V<sub>O</sub>–Ga<sub>Mg</sub> in rock salt MgO (charge 0, spin 1/2, about C4v symmetry, nucleus: Mg with 6 O at 2.03 to 2.12 Å, 4.25 Å from the atom with the most spin, mean of 4 alike) was studied in PBEsol on HSE06 geometries, where its C<sub>Q</sub>(²⁵Mg) equals -3.78 MHz and its site spin magnetisation (Voronoi-cell integration) equals 0.004 electrons.